Simulation summary

## BiSb3Se2Te4, sheet
HSE06 results
ionization energy: 5.21 eV

## BaSrMnSnO₆ (P3m1, No. 156)
HSE06 results
largest spin moment on one atom: 3.028 μB

## Ba₃GeTe₄ (Pm3̄m, No. 221)
PBEsol results
density: 5.272 g/cm³
mean distance to the nearest neighbour: 3.396 Å
lattice constant a: 6.793 Å
mean distance from the Te site to its 6 nearest neighbours: 3.396 Å

## WTi₂VO₈ (tungsten titanium vanadium oxide) (C2/m, No. 12), (010)-plane biaxial strain: +1%
PBE results
longest distance from O to its first shell of neighbours: 2.048 Å
strain normal to the (010) plane: -0.663 %

## BiAl₃O₆ (bismuth aluminum oxide) (R3, No. 146)
PBE results
volume: 10.4 Å³ per atom

## Mn-Fe-Pd-Ni compound MnFePd₃Ni₃ (Pmm2, No. 25)
PBEsol results
lattice constant a: 3.697 Å
lattice constant b: 3.725 Å
lattice constant c: 7.279 Å
density: 10.04 g/cm³
mean distance to the nearest neighbour: 2.564 Å
shortest distance from Pd to its first shell of neighbours: 2.545 Å

## ScGe₂SbS₅ (P3m1, No. 156)
LDA results
hole mass (harmonic mean over directions): 0.488 m_e

## ordered Cd₀.₅Zn₀.₅Cl₂ (C2/m, No. 12)
r2SCAN+D3(BJ) results
formation energy: -1.39 eV per atom

## Ti-Nb-Ru compound TiNbRu₂ (P4/mmm, No. 123), -2.25% strain along [110], no Poisson relaxation
PET-OMat-S (machine-learned potential) results
remark: without LO-TO splitting
highest zone-center phonon: 300 cm⁻¹

## Mg₂CdZnSe₄ (magnesium cadmium zinc selenide) (Pm, No. 6)
PET-MAD-S 1.6 (machine-learned potential) results
remark: without LO-TO splitting
highest zone-center phonon: 296 cm⁻¹

## ZnSnPSb (Pmm2, No. 25)
PBE results
formation energy: -0.08 eV per atom

## Ta₄Nb₃C₇ (tantalum niobium carbide) (R3̄m, No. 166), (0001)-plane biaxial strain: -1%
PBE results
volume: 11.1 Å³ per atom